4H-silicon carbide, Cu replacing C (Cu<sub>C</sub>), 4H crystal with 1E20 cm-3 defects of charge +3, Cu sitting off the k-type C lattice site, carrier-phonon scattering omitted, orientation-averaged by HSE06 (partly with r2SCAN force constants) + T-matrix and Boltzmann transport (remark: the same calculation in r2SCAN missed its lab check on dopants that give free carriers; the defect's scattering is probably a little low; may not be converged in the phonon mesh; from a small supercell, whose images affect the defect strongly) → lattice thermal conductivity κ<sub>L</sub> at 200 K 213 W m-1 K-1, lattice thermal conductivity κ<sub>L</sub> at 400 K 114 W m-1 K-1, lattice thermal conductivity κ<sub>L</sub> at 600 K 83.9 W m-1 K-1